formula & system & functional & remark & interlayer spacing between the facing atomic planes [Å] & electrostatic potential step (vacuum above minus below) [mV] & interlayer shear mode of rigid layers [cm-1] & interlayer breathing mode of rigid layers [cm-1] & splitting of the top two valence bands at K [meV] & mean electrostatic potential at the upper layer's atoms minus the lower's [mV] \\
\hline
a parallel bilayer of H-MoTe2 in AbA BcB stacking & under a vertical pressure of 0.5 GPa, sites lettered from the bottom, anions in capitals & r2SCAN+rVV10 & not checked against measurements & 3.486 & -60.3 & 16.0 & 26.0 & 69 & -57.2 \\